Calculated properties

At the HSE level, C at an interstitial site near the interface between (11-20)-oriented 4H-SiC and its SiO$_{2}$ overlayer (4.7 Å deep in a-SiO$_{2}$ from interface 1, coordination 2 O + 1 Si (q = +2), 1 O + 2 Si (q = -2)) (remark: one site in one model; one charge is only metastable; not converged with the cell's size; this method missed its lab check) shows a vertical charge transition level (charge -2 to -1) above the valence-band maximum of 4H-SiC of 2.20 eV, a lattice relaxation energy following the vertical -2 → -1 transition of 1.39 eV and an offset ΔQ of the potential energy minima in the configuration coordinate diagram, -1/-2 of 2.8 amu^½ Å.